Computed values

Compound; System; Method; Remark; Result
non-crystalline SiC hydrogenated to 42 at.% H (cell formula Si40C44H60); reaction Si-CH3 + HF → Si-F + CH4 of one molecule with one Si-CH3 bond, at one 1.88 Å bond picked as typical, with the attacked Si bonded to 4 C, and the leaving C to 3 H and 1 Si at angles of 106°, 108° and 120° to the bond; PBE0-D3(BJ) on r²SCAN+rVV10 geometries; the glass is a bond-switching model; "calculated gap of the cell at Γ (before the molecule comes) 4.47 eV; calculated gap of the cell at Γ (with the molecule beside it, before it reacts) 4.46 eV; calculated gap of the cell at Γ (at the transition state) 4.20 eV; calculated gap of the cell at Γ (in the product) 4.46 eV"
N_O-H complex near the amorphous Al2O3/bixbyite In2O3(001) interface; 7.2 Å into the bixbyite In2O3 from interface 1; r2SCAN meta-GGA; "one site in one model; the passivant doesn't stay bonded at the defect; an unsure charge correction; the same calculation in HSE06 missed its lab check"; transition level above valence band of bixbyite In2O3 (+4/0) 0.28 eV
gas-phase reaction Se(OSiMe3)2 → Se(OSiMe3) + OSiMe3; -; a collision-limit estimate on r²SCAN-D4//PBE0-D3(BJ); not checked against measurements; "log10 of an upper bound on the high-pressure rate constant in s⁻¹ (200 °C) -10.6; log10 of an upper bound on the high-pressure rate constant in s⁻¹ (300 °C) -5.2; log10 of an upper bound on the high-pressure rate constant in s⁻¹ (400 °C) -1.4"
amorphous In-Zn mixed oxide with a molar In-to-Zn ratio of 1:1; "O atom (bonded to 1 In and 3 Zn; to 2 In and 2 Zn without the defect; 3.06 Å from the defect) at an O vacancy holding one H (charge +1; as H on metal; the missing O was bonded to 1 In and 3 Zn; nearest metals Zn at 1.9 Å, Zn at 2.0 Å, Zn at 2.2 Å, In at 2.4 Å and Zn at 3.0 Å)"; HSE06 on r²SCAN geometries; "such values missed their lab check; a learned potential made the glass"; quadrupole coupling C_Q of ¹⁷O 2.05 MHz
self-standing CeO2(111) film of 8 cationic layers derived from the bulk Fm-3m fluorite structure; bare; r²SCAN+rVV10; not checked against measurements; "surface energy (mean of both faces) 1.05 J/m²; energy relative to the bulk cubic (fluorite, Fm-3m) phase 210.0 meV per cation; magnitude of the difference between its faces' vacuum levels 0.00 eV"
perovskite cell of 8 BaTiO3 units with co-substitution of 1 Ti by Al and 1 O by F; lowest arrangement found, stress-free, space group Cm, pseudocubic axes a ≤ b ≤ c; DFT (PBEsol); the same calculation in PBEsol on the r2SCAN+rVV10 structure missed its lab check; "optical permittivity along a 5.92; optical permittivity along b 5.92; optical permittivity along c 5.43"
free pair of neutral scandium and molybdenum atoms; lowest electronic state found; scalar-relativistic r²SCAN; -; "highest occupied orbital energy (0.6 Å apart) -3.71 eV; highest occupied orbital energy (0.7 Å apart) -3.58 eV; highest occupied orbital energy (0.8 Å apart) -3.60 eV; highest occupied orbital energy (0.9 Å apart) -4.56 eV; highest occupied orbital energy (1 Å apart) -5.15 eV; highest occupied orbital energy (1.1 Å apart) -4.89 eV"
the reaction CH3C(O)CC(CH2)O* + O* → CH3C(O)CC(CH)O* + OH* on Mo(110); -; RPBE//rev-vdW-DF2; -; activation barrier from the separately adsorbed reactants 1.82 eV